Calculations on rutile TiO2 with 1 Al for Ti and 1 interstitial H in 8 formula units (lowest arrangement found, (101) film clamped to the lattice of SnO2, space group P1) with r2SCAN+rVV10 (remark: not checked against measurements; for one orientation of the dopants) yield a strain energy relative to the unstrained cell of 117.3 meV per formula unit, a mean biaxial stress (negative if compressive) of 11.0 GPa, an εin-plane imposed through the basal lattice constant (tensile strain positive) of 3.68 % and a c-parameter misfit strain imposed on the film plane (+ tensile, − compressive) of 8.79 %.

With PBEsol, we obtain for the band of the N-C stretch of CH2 bonded to C and N (mixed with the rock of CH3 bonded to C; the lower in wavenumber of 2 such; 2 modes per cell) at the reacting site after the step Hf(NEtMe)4 → Hf(NEtMe)3* + NEtMe* on clean (100) face of silicon with p(2×2)-ordered buckled dimers (A_cell = 1.2 nm²) (remark: the product may have lower forms) a d_avg of the bonds involved in the stretching mode of 1.473 Å.

With HSE06 (relaxed in HSE06) + transition-state theory with r2SCAN prefactors, we obtain for vacant O site in amorphous In–Ga–Zn oxide (In:Ga:Zn = 3:1:1) (remark: a learned potential made the glass; not checked against measurements) a SD over samples of the activation energy for defect diffusion (charge +2, 100–400 °C) of 0.36 eV.

Calculations on the reaction CH2C(O)CHC(C)O* → CH2C(O)CHCC* + O* on Ru(10-11) with RPBE//rev-vdW-DF2 yield an activation barrier relative to the adsorbed reactant of 1.00 eV.

Calculations on an O vacancy with 2 N in place of 2 O beside it near the interface of amorphous Al2O3 on amorphous InGaZnO4 (6.4 Å into the amorphous InGaZnO4 from interface 1) with HISS (remark: one site in one model; a metastable level in HSE06; includes a wider rearrangement of the stack; the same calculation in HSE06 missed its lab check) yield a (+1/0) charge transition level above the VBM of amorphous InGaZnO4 of 1.86 eV.

Calculations on an inhibitor layer of pyridine (bound by pyridine → pyridine*) on amorphous SiO2 film surface with an areal OH density of 4.1/nm² (A = 1.45 nm², θ = 0.7 molecules nm⁻²) with r2SCAN+rVV10 (remark: one patch of a glass that a learned potential made; the slab has a lower form; this layer may not form) yield a mean Bader charge of the largest adsorbed fragment of a molecule of 0.10 e and a μ_cell(inhibited) − μ_cell(uninhibited), positive for the positive end outward of 0.05 e Å.

With r2SCAN+rVV10, we obtain for the reaction Hf(NEtMe)4 → Hf(NEtMe)3* + NEtMe* (Hf(NEtMe)4 = tetrakis(ethylmethylamido)hafnium) at a full inhibitor layer of 3-hexyne (bound by hexyne → C6H9* + ½ H2; 2.7 per nm²) on clean copper (111) surface (slab cell with a surface area of 1.48 nm²) (remark: not checked against measurements; an unconfirmed saddle) a TS energy relative to separated reactants of 2.04 eV, a surface reaction barrier starting from the adsorbed state of 2.85 eV and an inhibitor-induced shift in transition-state energy (inhibited minus uninhibited surface, each at its best site) of 3.56 eV.

Calculations on the W adatom on Si-terminated W5Si3-type W5Si3(101) (surface atoms displaced to the lowest-energy structure found in the as-cut cell) with PBEsol (remark: not checked against measurements; its lowest form is W on Si's site plus Si adatom) yield a ΔEf^eff vs. stoichiometric bulk at 300 °C of 0.46 eV.

With r²SCAN, we obtain for HfO2, o-phase, Pbca, antipolar (epitaxial constraint: polar phase (001), biaxial strain -1%, orientation chosen by lowest energy for this phase) (remark: not checked against measurements) a smallest pseudocubic lattice constant of 4.980 Å, a length of the middle pseudocubic axis of 5.083 Å and a longest edge of the pseudocubic cell of 5.194 Å.

Calculations on an oxygen self-interstitial neighboring an oxygen self-interstitial in alpha-alumina (charge 0, C2 symmetry, local vibrational mode: the 4th highest of 4 found about its light atoms, mostly of atoms other than the defect's O and O) with r²SCAN (remark: its lab check passed, but had no case like this; the structure may be metastable in r2SCAN; may lie within the host's longitudinal optical band) yield an ω_harm of 916 1/cm and a harmonic frequency with ¹⁸O replacing ¹⁶O at both O sites of the defect of 914 1/cm.

Calculations on an In atom (bonded to 6 O; 3.99 Å from the defect) at an O vacancy holding two H (charge 0; as two H on metals; the missing O was bonded to 2 In and 1 Zn; nearest metals In at 2.0 Å, Zn at 2.3 Å, In at 2.4 Å, Ga at 2.8 Å and Ga at 3.4 Å) in amorphous 3:2:1 indium-gallium-zinc oxide with r²SCAN (remark: such values missed their lab check, which had only other elements; a learned potential made the glass) yield an indium-115 quadrupolar coupling C_Q of 273 MHz and a η (EFG) of 0.75.

With r2SCAN+rVV10//rev-vdW-DF2, we obtain for TaNCl3_ad + H_ad → TaNCl2_ad + HCl_ad on TaN(10-11) (ε phase, N-terminated) (remark: the same calculation in rev-vdW-DF2 missed its lab check; probably too high; only an estimate, as no saddle converged; a reactant or product has no intact minimum) a barrier height from the separately adsorbed reactants of 3.20 eV.